At the r²SCAN+U level, Mn$_{24}$Na$_{5}$O$_{48}$ (space group P4/m) shows a mass per unit volume of 4.40 g cm⁻³, an energy above the convex hull of competing phases of 10 meV atom⁻¹ and a Fermi-level density of states of 0.27 per eV per atom.

At the r2SCAN level, KRbS (space group Pnma) shows a mass per unit volume of 2.67 g cm⁻³, an energy above the convex hull of competing phases of -8 meV atom⁻¹ and an atomisation energy per atom of 2.76 eV per atom.

At the r2SCAN level, NiK$_{2}$O$_{3}$ (space group Cmcm) shows a mass per unit volume of 2.91 g cm⁻³, an energy above the convex hull of competing phases of 65 meV atom⁻¹ and an atomisation energy per atom of 3.71 eV per atom.

According to r2SCAN, orthorhombic perovskite samarium orthoferrite has a mass per unit volume of 7.26 g cm⁻³ and an energy above the convex hull of competing phases of -15 meV atom⁻¹. Measurements on it find a density of 7.26 g/cm³ (orthorhombic).

At the r2SCAN level, MnLiN (space group Fddd) shows a mass per unit volume of 4.20 g cm⁻³ and an atomisation energy per atom of 3.73 eV per atom.

At the r2SCAN level, γ-Nb$_{4}$N$_{3}$ shows a mass per unit volume of 8.25 g cm⁻³, an energy above the convex hull of competing phases of 77 meV atom⁻¹, an atomisation energy per atom of 6.86 eV per atom and a Fermi-level density of states of 0.35 per eV per atom. Measurements on NbN0.75 (alloy, tetragonal, I4/mmm) find a density of 8.32 g/cm³ (300 K, 42.9 at.% N).

At the r²SCAN+U level, MnNaF$_{5}$ (space group C2/c) shows a mass per unit volume of 3.07 g cm⁻³ and an energy above the convex hull of competing phases of 22 meV atom⁻¹.

At the r2SCAN level, LiSiB (space group F-43m) shows a mass per unit volume of 2.45 g cm⁻³, an energy above the convex hull of competing phases of 38 meV atom⁻¹ and an atomisation energy per atom of 4.32 eV per atom.

At the r²SCAN+rVV10 level, cubic perovskite lithium barium fluoride shows a mass per unit volume of 5.38 g cm⁻³, an energy above the convex hull of competing phases of -38 meV atom⁻¹ and an atomisation energy per atom of 5.15 eV per atom. In experiments on LiBaF3 (Pm-3m), the density is 5.2 g/cm³.

At the r2SCAN level, Fe2RuAl6 (space group C222) shows a mass per unit volume of 5.19 g cm⁻³, an energy above the convex hull of competing phases of 66 meV atom⁻¹, an atomisation energy per atom of 4.49 eV per atom and a Fermi-level density of states of 0.15 per eV per atom.

According to r2SCAN, Zn$_{2}$Li$_{2}$O$_{3}$ (space group C2) has a mass per unit volume of 4.59 g cm⁻³ and an atomisation energy per atom of 3.80 eV per atom.

At the PBE level, RhOs$_{4}$Ta$_{2}$TiB$_{2}$ (space group P4/mbm) shows a mass per unit volume of 16.13 g cm⁻³, an atomisation energy per atom of 7.86 eV per atom and a Fermi-level density of states of 0.23 per eV per atom.